Ca3ZnO4 (space group Pm) | MACE-MPA-0 (machine-learned potential) | ΔEf -2.61 eV per atom
Al2TeSe4 (space group I4/m) | PET-OMAD-S (machine-learned potential) | ΔEf -0.59 eV per atom
IrAsTe (space group P2_13) | PET-OMat-S (machine-learned potential) | ΔEf -0.43 eV per atom
GaBPSb (space group I2_12_12_1) | MACE-MPA-0 (machine-learned potential) | ΔEf 0.03 eV per atom